Calculated properties

Crystal; Case; Theory; Remark; Result
gas-phase fragmentation of the LaH2(NH2)⁻ anion to H⁻ and neutral LaH(NH2); -; ωB97M-V//ωB97X-D3(BJ); not checked against measurements; E_diss at 0 K 2.76 eV
h-BN; H–H defect pair (H_i–H_i), at the measured lattice, charge -1, spin 1/2, about C2h symmetry, nucleus: N with 3 B at 1.43 to 1.50 Å, 2.14 Å from the atom with the most spin, mean of 2 alike; r²SCAN on HSE06 geometries; this charge is never the stable one; "quadrupolar coupling constant CQ for nitrogen-14 -0.51 MHz; spin density integrated over the atom's Voronoi cell 0.009 electrons"